{"formula": "a-SiO2 surface at a coverage of 4.1 OH/nm²", "case": "band of the symmetric C-H stretch of CH3 bonded to C (mixed with the symmetric C-H stretch of CH2 bonded to two C; one mode per cell) at the reacting site before the step O-H* + O-Si(nPr)Cl2* → (O)2Si(nPr)Cl* + HCl (earlier: Si(nPr)Cl3 binds at O-H and loses Cl as HCl), cell area 1.5 nm²", "xc": "r²SCAN+rVV10", "remark": "not checked against measurements; one small patch, and a learned potential made the glass", "I_IR per cell (E ⊥ surface) [km/mol]": 1.0}
{"formula": "Si(100)-(2×1) surface made up of H–Si–Si–OH dimers with all OH groups on one side of the row", "case": "band of the Si-O stretch of O bonded to Hf and Si (mixed with the antisymmetric Hf-O stretch of O bonded to Hf and Si; the lower in wavenumber of 2 such; one mode per cell) at the reacting site after the step O-H* + O-HfCl3* → (O)2HfCl2* + HCl (earlier: HfCl4 binds at O-H and loses Cl as HCl), cell area 1.2 nm²", "xc": "DFT (PBEsol)", "remark": "not checked against measurements; the product may have lower forms; rough, from few k-points", "IR intensity per cell summed over both in-plane directions [km/mol]": 700}
{"formula": "clean Ru(0001)", "case": "band of the antisymmetric N-H stretch of NH2 bonded to two Ru (2 modes per cell) at the reacting site after the step N2H4 → NH2* + NH2* (N2H4 dissociates at its N-N bond), cell area 1.0 nm²", "xc": "DFT (PBEsol)", "remark": "not checked against measurements; the product may have lower forms", "I_IR per cell (E ⊥ surface) [km/mol]": 0.0}
{"formula": "a-InGaZnO4 surface at a coverage of 6.9 OH/nm²", "case": "band of the O-H stretch of OH bonded to Ga and Si (one mode per cell) at the reacting site after the step O-SiH2(NHtBu)* + H2O → O-SiH2(OH)* + tBuNH2 (earlier: SiH2(NHtBu)2 binds at O-H and loses NHtBu as tBuNH2), cell area 1.2 nm²", "xc": "r²SCAN+rVV10", "remark": "not checked against measurements; one small patch, and a learned potential made the glass; the product may have lower forms", "I_IR per cell (E ⊥ surface) [km/mol]": 36}
{"formula": "amorphous Si3N4 with 4.3 NH2/nm² and 4.3 NH/nm²", "case": "band of the symmetric C-H stretch of CH3 bonded to N (mixed with the C-H stretch of CH3 bonded to N; the lower in wavenumber of 2 such; 4 modes per cell) at the reacting site after the step N-H* + Hf(NMe2)4 → N-Hf(NMe2)3* + HNMe2, cell area 1.2 nm²", "xc": "DFT (PBEsol)", "remark": "not checked against measurements; one small patch, and a learned potential made the glass; the product may have lower forms; rough, from few k-points", "IR intensity per cell summed over both in-plane directions [km/mol]": 360}
{"formula": "hydroxylated α-Al2O3(0001) surface with 15.3 bridging OH groups per nm²", "case": "band of the symmetric C-H stretch of CH3 bonded to Si (3 modes per cell) at the reacting site before the step O-SiMe3* + ZnEt2 → O-ZnEt* + SiMe3Et (earlier: SiMe3(NMe2) binds at O-H and loses NMe2 as HNMe2), cell area 1.4 nm²", "xc": "DFT (PBEsol)", "remark": "not checked against measurements", "I_IR per cell (E ⊥ surface) [km/mol]": 1.7}
{"formula": "HfO2(001) (monoclinic, hydroxylated, 7.6 bridging OH/nm²)", "case": "band of the O-H stretch of OH bonded to three Hf (one mode per cell) at the reacting site before the step O-H* + O-HfCl3* → (O)2HfCl2* + HCl (earlier: HfCl4 binds at O-H and loses Cl as HCl; one surface proton had also moved), cell area 1.1 nm²", "xc": "rev-vdW-DF2", "remark": "not checked against measurements", "I_IR per cell (E ⊥ surface) [km/mol]": 0.6}
{"formula": "clean Ir(111)", "case": "band of the Ir-H stretch of IrH bonded to 9 Ir (one mode per cell) at the reacting site after the step Pt(MeCp)Me3 → C9H15Pt* + H* (Pt(MeCp)Me3 dissociates at a C-H bond of the ring's methyl), cell area 1.0 nm²", "xc": "r²SCAN+rVV10", "remark": "not checked against measurements; the product may have lower forms", "I_IR per cell (E ⊥ surface) [km/mol]": 0.7}